DFT results

crystal & symmetry & system & theory & sum of Ba atomic spin populations [electrons] & sum of Hf atomic spin populations [electrons] & sum of Nb atomic spin populations [electrons] & sum of O atomic spin populations [electrons] \\
\hline
monoclinic HfO2 & P21/c, no. 14 & Ba–Nb defect pair (BaHf–NbHf), charge -2, spin 1/2, about C1 symmetry & PBEsol on HSE06 geometries & 0.00 & 0.09 & 0.66 & 0.25 \\